Within r2SCAN+rVV10, the reaction Si2Cl6(g) → Si2Cl5* + Cl* (dissociative adsorption) at two bonded surface atoms (bare Ge and bare Ge) on H-terminated Ge(110) except at the reaction site (in-plane supercell area 1.36 nm²) is found to have a product-state bond length of the newly formed Si–Ge bond of 2.43 Å and a product-state bond length of the newly formed Cl–Ge bond of 2.21 Å.